Calculated properties

crystal, space group, functional, result
V2Fe2Co2GaAl, P-4m2, r2SCAN, mean Bader atomic volume of vanadium 9.8 Å3; mean Bader atomic volume of iron 14.1 Å3; mean Bader atomic volume of cobalt 14.2 Å3; mean Bader atomic volume of gallium 12.4 Å3; mean Bader atomic volume of aluminum 5.8 Å3
Ca2Mg5Pt3, Cmc21, r2SCAN, mean Bader atomic volume of calcium 14.3 Å3; mean Bader atomic volume of magnesium 8.8 Å3; mean Bader atomic volume of platinum 45.7 Å3
Sc6Sn2ON, Fm-3m, r2SCAN, mean Bader atomic volume of scandium 12.0 Å3; mean Bader atomic volume of tin 38.1 Å3; mean Bader atomic volume of oxygen 12.5 Å3; mean Bader atomic volume of nitrogen 14.4 Å3
TiPdIn2, Cmcm, r2SCAN, mean Bader atomic volume of titanium 13.7 Å3; mean Bader atomic volume of palladium 21.9 Å3; mean Bader atomic volume of indium 21.3 Å3
Y3Pt4Ge6, P21/m, r2SCAN, mean Bader atomic volume of yttrium 15.7 Å3; mean Bader atomic volume of platinum 23.9 Å3; mean Bader atomic volume of germanium 17.4 Å3
Fe5Rh4Ir, P4/mmm, r2SCAN, mean Bader atomic volume of iron 10.1 Å3; mean Bader atomic volume of rhodium 16.4 Å3; mean Bader atomic volume of iridium 18.1 Å3
LaRh2Ga9, P6/mmm, r2SCAN, mean Bader atomic volume of lanthanum 25.2 Å3; mean Bader atomic volume of rhodium 18.4 Å3; mean Bader atomic volume of gallium 17.3 Å3
ScInS3, Cmc21, r²SCAN+rVV10, mean Bader atomic volume of scandium 10.3 Å3; mean Bader atomic volume of indium 18.4 Å3; mean Bader atomic volume of sulfur 29.2 Å3
SrAu6Al3, P1, r2SCAN, mean Bader atomic volume of strontium 18.3 Å3; mean Bader atomic volume of gold 26.8 Å3; mean Bader atomic volume of aluminum 7.8 Å3
Ti4Au2Zn5, P2/m, r2SCAN, mean Bader atomic volume of titanium 12.1 Å3; mean Bader atomic volume of gold 21.3 Å3; mean Bader atomic volume of zinc 17.0 Å3
Re2PCl13, P21/m, r²SCAN+rVV10, mean Bader atomic volume of rhenium 12.8 Å3; mean Bader atomic volume of phosphorus 5.9 Å3; mean Bader atomic volume of chlorine 28.8 Å3
ordered Sr1.5Ca1.5Ag2, Amm2, r2SCAN, mean Bader atomic volume of strontium 23.4 Å3; mean Bader atomic volume of calcium 24.6 Å3; mean Bader atomic volume of silver 43.6 Å3
CaPtSn4, P21/m, r2SCAN, mean Bader atomic volume of calcium 15.4 Å3; mean Bader atomic volume of platinum 25.5 Å3; mean Bader atomic volume of tin 27.1 Å3
TlHgICl2, P21/m, r²SCAN+rVV10, mean Bader atomic volume of thallium 31.0 Å3; mean Bader atomic volume of mercury 21.8 Å3; mean Bader atomic volume of iodine 45.1 Å3; mean Bader atomic volume of chlorine 27.7 Å3
C36H44, P-1, r²SCAN+rVV10, mean Bader atomic volume of carbon 9.5 Å3; mean Bader atomic volume of hydrogen 6.7 Å3
Ag2SbBr5, Cm, r²SCAN+rVV10, mean Bader atomic volume of silver 23.4 Å3; mean Bader atomic volume of antimony 26.3 Å3; mean Bader atomic volume of bromine 35.4 Å3
Tl2SeS2, Cmc21, r²SCAN+rVV10, mean Bader atomic volume of thallium 29.5 Å3; mean Bader atomic volume of selenium 24.0 Å3; mean Bader atomic volume of sulfur 25.7 Å3
LaRh2Ga, R-3m, r2SCAN, mean Bader atomic volume of lanthanum 21.5 Å3; mean Bader atomic volume of rhodium 20.8 Å3; mean Bader atomic volume of gallium 15.4 Å3
Ra2LuTaO6, Fm-3m, r2SCAN, mean Bader atomic volume of radium 24.8 Å3; mean Bader atomic volume of lutetium 11.6 Å3; mean Bader atomic volume of tantalum 9.0 Å3; mean Bader atomic volume of oxygen 13.6 Å3
GeAs2Te4, Pnma, r²SCAN+rVV10, mean Bader atomic volume of germanium 21.6 Å3; mean Bader atomic volume of arsenic 21.6 Å3; mean Bader atomic volume of tellurium 34.9 Å3
CaH2P2O7, C2/c, r2SCAN, mean Bader atomic volume of calcium 12.2 Å3; mean Bader atomic volume of hydrogen 1.3 Å3; mean Bader atomic volume of phosphorus 2.9 Å3; mean Bader atomic volume of oxygen 17.5 Å3
KHIBr, Pm, r²SCAN+rVV10, mean Bader atomic volume of potassium 22.8 Å3; mean Bader atomic volume of hydrogen 5.0 Å3; mean Bader atomic volume of iodine 56.1 Å3; mean Bader atomic volume of bromine 43.8 Å3
FeCo, P21/m, r2SCAN, mean Bader atomic volume of iron 11.0 Å3; mean Bader atomic volume of cobalt 11.7 Å3
Sr2InMoO6, I4/mmm, r²SCAN+U, mean Bader atomic volume of strontium 17.0 Å3; mean Bader atomic volume of indium 10.5 Å3; mean Bader atomic volume of molybdenum 8.9 Å3; mean Bader atomic volume of oxygen 13.5 Å3